Computed values

| Crystal | Space group | experiment | Theory | Result |
|---|---|---|---|---|
| CaFe2O2Se2 | P21/c | - | r²SCAN | theoretical density 4.15 g/cm³; cohesion energy 4.68 eV/atom |
| Ti3Rh3As2Te | Imm2, No. 44 | - | r²SCAN | theoretical density 7.63 g/cm³; cohesion energy 5.13 eV/atom; Fermi-level density of states 0.574 per eV per atom |
| gallia (Ga2O3) | P2_1/m, No. 11 | Ga2O3 (hexagonal): density 6440 kg/m³ | r²SCAN+U | theoretical density 5.61 g/cm³ |
| 1T-iron(II) chloride | - | FeCl2 (R-3m): cohesive energy 3.47 eV per atom (heats of formation); FeCl2 (hexagonal, R-3m): density 3.16 g/cm³ (298 K) | r²SCAN+rVV10 | theoretical density 3.33 g/cm³; decomposition energy ΔEd (compound minus competing phases) -97 meV atom⁻¹; cohesion energy 3.66 eV/atom |
| ordered SrTe0.5S0.5 | R-3m, No. 166 | - | r²SCAN | theoretical density 4.30 g/cm³; decomposition energy ΔEd (compound minus competing phases) 42 meV atom⁻¹; cohesion energy 4.41 eV/atom |
| CdBrF | Imma | - | r²SCAN | theoretical density 5.06 g/cm³; decomposition energy ΔEd (compound minus competing phases) 54 meV atom⁻¹; cohesion energy 2.82 eV/atom |
| NiMnF4 | I4_1md, No. 109 | - | r²SCAN+U | theoretical density 4.32 g/cm³; decomposition energy ΔEd (compound minus competing phases) 7 meV atom⁻¹ |
| AgRuF7 | Imma, No. 74 | - | r²SCAN+rVV10 | theoretical density 4.12 g/cm³; decomposition energy ΔEd (compound minus competing phases) 19 meV atom⁻¹; cohesion energy 3.54 eV/atom |